Computed values

elpasolite Rb2KFeF6, using the Rb2KScF6 cell parameters; WC (remark: doubtful); hole effective mass (harmonic mean over directions) 3.930 m_0
CaCuGeSe3 [P-6]; DFT (LDA) (remark: doubtful: it includes the strain energy of another functional's geometry); E_f -0.49 eV atom⁻¹
TiNbN2 [C2/m, No. 12]; PET-OMAD-S (machine-learned potential); bulk modulus B 277 GPa
Nb2Mo2CN3 [P2/m], -1% uniaxial strain along [010]; DFT-PBE; lattice parameter a 5.142 Å; cell parameter along the b axis 2.930 Å; c lattice constant 5.519 Å; calculated density 8.622 g cm⁻³; avg. NN distance rNN 2.178 Å; shortest bond length from C to its first coordination sphere 2.163 Å
PbSiGe2 [R3m, No. 160], -2% uniaxial deformation along [1-100]; DFT-PBEsol; mean lateral strain ε_lat 0.560 %
W2Mo2Se3Te5 [Pm], -0.75% biaxial strain in the (001) plane; DFT (LDA); mean density of states in a window of roughly ±0.4 eV centred on EF 0.303 states/eV per atom
MgGe2ZrO5 [P3m1]; DFT (LDA); average electron effective mass 0.70 m_0
Si6C5Ge [Cm, No. 8]; DFT-PBE; shortest bond length from C to its first coordination sphere 1.860 Å; maximum distance from C to its first-shell neighbors 2.018 Å
K2TiWO6 [R3m, No. 160]; DFT-PBE; E_f -2.42 eV atom⁻¹
Ca3SnI8 [P3m1], +0.5% biaxial strain in the (0001) plane; DFT (LDA); volume 38.0 Å³ per atom
Ni3Cu3Sn2 [Pmm2, No. 25], +1% uniaxial deformation along [001]; DFT-PBEsol; volume 13.1 Å³ per atom
GeTiO4 [P312, No. 149], (0001)-plane biaxial strain: -0.5%; DFT-r2SCAN (remark: doubtful); hole effective mass (harmonic mean over directions) 2.551 m_0
ordered Si2.5Ge0.5N4 [Pm, No. 6], +1.2% uniaxial deformation along [010]; DFT-PBEsol; computed Eg^dir 4.027 eV
Sn2GeC [P3m1, No. 156]; DFT-PBEsol; E_f 0.64 eV atom⁻¹
HfSiC2 [P3m1], -1.5% biaxial strain in the (11-20) plane; DFT-r2SCAN (remark: without LO-TO splitting); highest-frequency Γ mode without LO–TO splitting 894 1/cm
RuCoPdSi6 [P3m1]; DFT-PBEsol; mean density of states in a window of roughly ±0.2 eV centred on EF 0.345 states/eV per atom
zinc-blende CdTe [F-43m]; DFT-PBE; hole effective mass (harmonic mean over directions) 0.144 m_0; vs measured: hole mass = 0.72 m_e
AgInCl4 [C2/m, No. 12], (100)-plane biaxial strain: -0.75%; DFT-r2SCAN; computed electronic band gap 2.25 eV
SnGe2Te3 [Cm, No. 8], (100)-plane biaxial strain: -2%; DFT-PBE; strain energy 7.610 meV/atom; average of the two in-plane principal stresses (tension taken as positive) -2.057 GPa
Ag12Sn3Sb [Pmm2, No. 25], -3% uniaxial deformation along [100]; DFT-r2SCAN; lattice parameter a 4.656 Å; cell parameter along the b axis 6.158 Å; c lattice constant 10.53 Å; calculated density 9.746 g cm⁻³; avg. NN distance rNN 2.908 Å; shortest bond length from Ag to its first coordination sphere 2.890 Å
Pb3ZrO5 [I4/mcm], at 1.5 GPa; DFT-PBEsol; volume 15.7 Å³ per atom
Ag5CuSn2 [Pm], +1% biaxial strain in the (001) plane; DFT-PBE (remark: doubtful); average of the two in-plane principal stresses (tension taken as positive) 1.181 GPa
zirconium disulphide, two-dimensional (2D) nanosheet; DFT-r2SCAN; mean in-plane stiffness (2D Young's modulus) 79.05 N/m
ordered InCl0.5Br0.5 [Amm2, No. 38]; DFT-PBEsol; E_f -0.76 eV atom⁻¹
MnCoB2 [I-4m2, No. 119]; PET-OMat-S (machine-learned potential); bulk modulus B 280 GPa
In3Ga2PAs4 [R3m]; GFN1-xTB (tight binding); lowest ω_opt(Γ) (< 0 if imaginary) 11.45 1/cm
ordered Cd0.6Zn0.4S0.8Se0.2 [R3m, No. 160]; DFT-r2SCAN; computed electronic band gap 1.06 eV
Zn2Al2O5 [P63/mmc, No. 194]; SevenNet-l3i5 (machine-learned potential); elastic stiffness constant C44 53.68 GPa
CuBiTe2 [P3m1]; DFT-PBEsol; E_f 0.05 eV atom⁻¹; vs measured: CuBiTe2 (phase not stated): formation enthalpy = -61.3 kJ/mol, or -0.159 eV/atom (298 K, EMF)
Pd5NiTe6 [P-3m1, No. 164]; DFT-PBE; volume 21.5 Å³ per atom
Sc2Te2Se [I-4m2, No. 119]; DFT (LDA) (remark: without LO-TO splitting); highest-frequency Γ mode without LO–TO splitting 299 1/cm
ordered Ti0.5Zr0.5O2 [R-3m, No. 166]; PW91; volume 10.3 Å³ per atom